compound; symmetry; system; functional; remark; result
gamma-Ba₄Ta₂O₉; P6₃/m, #176; selenium-for-oxygen substitution (4-fold site), site fraction 1/18; r2SCAN+rVV10; -; ΔE_sub 2.48 eV
tetragonal Al4 Co2 Ni3 Ti1; P4mm, #99; lead-for-aluminum substitution (site 3 of 4), site fraction 1/16; AM05; -; density of states within about 0.4 eV of the Fermi energy 0.691 states/eV per atom
orthorhombic Mg3 Mn1 N3; Cmcm, #63; neutral manganese vacancy, simulation box of 28 atoms; r²SCAN; -; "net μ_spin per cell 1 μ_B; maximum local spin moment 0.898 μ_B"
tetragonal O4 S3 Te1 Zr4; I4mm, #107; -; rev-vdW-DF2; -; hole effective mass mh* harmonically averaged over directions 0.539 m_0
hexagonal Sc1 Sn3; P6₃/mmc, #194; -; LDA; doubtful: it includes the strain energy of another functional's geometry; enthalpy of formation -0.32 eV per atom
(101)-oriented tetragonal Ta1 Ti1 surface; P4/mmm, #123; film thickness 10.3 Å; HSE03; -; density of states within about 0.2 eV of the Fermi energy 1.202 states/eV per atom
cubic Au3 Se4 Ta1; P4̄3m, #215; -; PBEsol; -; atomic volume 27.1 A^3/atom
L10 CoPt; -; beryllium-for-cobalt substitution, site fraction 1/16; PBEsol; -; "density of states within about 0.4 eV of the Fermi energy 1.137 states/eV per atom; spin polarisation near the Fermi level -53.20 %; net μ_spin per cell 33.32 μ_B; maximum local spin moment 1.919 μ_B"
tetragonal Li1 Na2 S4 Ta1; P4̄2m, #111; molybdenum-for-tantalum substitution, site fraction 1/4; PBEsol; -; ΔE_sub 2.31 eV
monoclinic Ga2 In5 Sn4; C2/m, #12; neutral tin vacancy (8-fold site), simulation box of 33 atoms; r2SCAN+D3(BJ)-ATM; -; density of states within about 0.4 eV of the Fermi energy 0.443 states/eV per atom
(0001)-oriented hexagonal Am1 Cl3 surface; P6₃/m, #176; film thickness 8.2 Å; PBEsol; doubtful; "density of states within about 0.2 eV of the Fermi energy 1.747 states/eV per atom; spin polarisation near the Fermi level 100 %"
(100)-oriented orthorhombic Ag3 Mg3 Zn2 surface; Immm, #71; film thickness 8.3 Å; HSE06; -; vacuum work function 3.65 eV
orthorhombic Mo2 Se8 Ta1 W1; Imm2, #44; gallium-for-molybdenum substitution, site fraction 1/4; LDA; doubtful: the cells may differ in a second way, such as a distortion that only some of them made, so their differences needn't come from the stated change; density of states within about 0.4 eV of the Fermi energy 0.490 states/eV per atom
Sc5Pd4Al; P4/mmm; -; r²SCAN; -; density of states within about 0.2 eV of the Fermi energy 0.577 states/eV per atom
tetragonal In8 Sn1; I4/mmm, #139; -; LDA; -; computed electronic band gap 0.00 eV
(112̄0)-oriented rhombohedral Co3 Mn3 Si2 surface; R3m, #160; film thickness 5.9 Å; r²SCAN; -; vacuum work function 4.51 eV
(110)-oriented tetragonal Cr1 Mo4 surface; I4/m, #87; film thickness 9.7 Å; PBEsol; -; specific surface energy 3.42 J/m²
Ti2Ru; Cmcm; (010) surface, 13.2 Å film; r2SCAN+D3(BJ)-ATM; -; density of states within about 0.2 eV of the Fermi energy 1.035 states/eV per atom
orthorhombic Co1 Ni3 Pt3; Imm2, #44; -; PBEsol+DMFT; -; "long-time d-shell moment in the paramagnet (maximum over sites) 1.482 μ_B; largest instantaneous d-electron local moment 1.865 μ_B; mass enhancement factor 2.536"
Cs3NaTe4; Immm; (100) surface, 8.6 Å film; PBEsol; -; computed electronic band gap 0.00 eV
triclinic ordered MoVS₃.₅Se₀.₅; P1, #1; antimony-for-sulfur substitution (site 1 of 7), site fraction 1/14; r2SCAN+D3(BJ); -; ΔE_sub 2.28 eV
Al3 Zn1; -; (110)-oriented slab, t_film ≈ 8 Å, surface ∥ parent {100}_cubic, outermost Al → In; PBEsol; doubtful; density of states within about 0.2 eV of the Fermi energy 0.468 states/eV per atom
Co2V2O7; C2/m; (010) surface, 12.7 Å film; PBEsol; -; vacuum work function 5.81 eV
trigonal Al2 Ge3 La2 Pb1; P3m1, #156; -; LDA; -; enthalpy of formation -0.46 eV per atom
orthorhombic B1 Pt2 Rh1; Pmmn, #59; neutral platinum vacancy, 32-atom cell, μi = μi(pure element); BEEF-vdW; doubtful: it includes the strain energy of another functional's geometry; formation enthalpy 1.08 eV
orthorhombic Pt5 Zn3; Cmmm, #65; -; HSE06; -; bulk modulus B 206 GPa
LaBiO2Te; Fmm2; -; MACE-MPA-0 (machine-learned potential); -; "elastic stiffness c44 8.29 GPa; Poisson's ratio (Hill) 0.363; polycrystalline longitudinal sound velocity 3.674 km/s; polycrystalline shear wave velocity 1.703 km/s; elastic-constant Debye temperature TD 205.1 K"
tetragonal Be12 Pd1; I4/mmm, #139; neutral beryllium vacancy (site 2 of 3), simulation box of 52 atoms; r²SCAN; -; "mean outward relaxation of the nearest neighbours around the defect -0.003 Å; maximum host-atom displacement 0.320 Å"
tetragonal Co1 Ni2 Sb1; P4/mmm, #123; -; SG4; -; density of states within about 0.4 eV of the Fermi energy 0.900 states/eV per atom
(101)-oriented tetragonal Sn1 V1 surface; I4/mmm, #139; film thickness 12.4 Å; r²SCAN; -; computed electronic band gap 0.00 eV
diamond cubic Si; Fd-3m; (311) surface, 13.1 Å film, hydrogen-capped; HSE06; -; ionization energy 5.23 eV
monoclinic Al6 Cu1 Pd5; P2/m, #10; neutral palladium on the aluminum site (8-fold site), 24-atom cell, μi = μi(pure element); r²SCAN; doubtful: it includes the strain energy of another functional's geometry; formation enthalpy 0.48 eV